First-principles data

Q: What does vdW-DF-cx give for the (110) facet of VTiC in I41md (thickness t = 4.3 Å) (remark: doubtful: it includes the strain energy of another functional's geometry)?
A: The surface energy is 2.48 J m⁻².

Q: What does PET-OMat-S (machine-learned potential) give for TaVN in P3m1?
A: The C44 is 65.13 GPa, the Poisson's ratio (Hill) is 0.328, the longitudinal wave velocity of the polycrystalline aggregate is 5.628 km/s, the transverse elastic wave velocity in the polycrystal is 2.849 km/s and the Debye temperature ΘD from the average sound velocity is 413.4 K.

Q: What does r2SCAN+rVV10 give for a free-standing 2D crystal of Ta2NiSe6 in C2/m (2-layer stack)?
A: The calculated band gap is 0.00 eV.

Q: What does DFT-r2SCAN give for the (100) facet of NaRbO in P4/nmm (thickness t = 6.1 Å)?
A: The electron affinity χ is 1.29 eV.

Q: What does HISS give for the (10-10) facet of Ir3Ti in P63/mmc (thickness t = 9.5 Å) (remark: doubtful)?
A: The density of electronic states g(E) within roughly 0.2 eV on either side of the Fermi level is 0.471 states/eV per atom.

Task: estimate the SG4 result for a slab model of the (100) surface of Cu3Pd (t ≈ 7 Å, outermost Cu atoms replaced with Zn).
Answer: work function Φ 4.40 eV

Task: estimate the DFT-PBEsol result for the point defect As_{Te} (site 1 of 3) in Cd5MgTe6 in P-4m2 (sublattice concentration 1/12).
Answer: substitution energy 1.52 eV

Q: What does DFT-r2SCAN give for V3TiO6 in R3m?
A: The cell length a is 6.062 Å and the c lattice constant is 18.06 Å.

Task: estimate the HSE12s result for Rh23MoTi8 in P4/mmm.
Answer: density of electronic states g(E) within roughly 0.4 eV on either side of the Fermi level 0.554 states/eV per atom

Q: What does DFT-PBEsol give for GaRh7 in Fm-3m?
A: The density of electronic states g(E) within roughly 0.4 eV on either side of the Fermi level is 1.034 states/eV per atom.

Task: estimate the DFT (LDA) result for the neutral point defect As_{i} in ordered In0.5Al0.5As0.25Sb0.75 in P1 (32 atoms per supercell).
Answer: total magnetic moment per cell 0.994 Bohr magnetons and maximum atom-resolved spin moment 0.415 Bohr magnetons

Task: estimate the DFT-HSE06 result for a (101) film of MoCr8 (about 8 Å thick ({310} on the underlying cubic axes), with V for the outermost Cr).
Answer: density of electronic states g(E) within roughly 0.2 eV on either side of the Fermi level 0.530 states/eV per atom